Calculated properties

According to r2SCAN+rVV10, an Ir(001)/ZrO$_{2}$(100) (polar orthorhombic hafnia type) stack (remark: this method failed a lab check: a work of adhesion's change between two substrates) has an ideal work of separation of 2.02 J/m², a work of adhesion (lesser of the work of separation and twice the metal surface energy) of 2.02 J/m² and a Young contact angle θ$_{Y}$ of 116 deg.